Calculated properties

HSE06-D3(BJ)//r2SCAN+rVV10 run on otherwise clean Si(001)-2×1, with one Sn atom as the first atom's partner in its dimer, reaction H* + H* → H2(g) (recombinative desorption) at neighbouring atoms of two dimers in one row (Si-H and Si-H), 2.36 nm² cell (remark: not checked against measurements) finished: E_rxn to fully separated products = 1.80 eV, reaction energy to the adsorbed products, before desorption = 1.68 eV, energy of desorption of the gaseous product = 0.12 eV
r2SCAN+rVV10 on rescaled rev-vdW-DF2 geometries run on C substituting for one Al atom at a depth of 2.1 Å in Al/Ru-terminated RuAl(110), C relaxes off the site (remark: the same calculation in rev-vdW-DF2 missed its lab check on pure metals; the slab may have a lower magnetic state; metastable, as a structure with a displaced host atom lies lower) finished: substitutional incorporation energy (C supplied by gaseous CH4 minus 2 H2, displaced Al going to crystalline Al) = 4.92 eV, ΔE_seg (this site minus the equivalent site at 4.2 Å depth) = -0.27 eV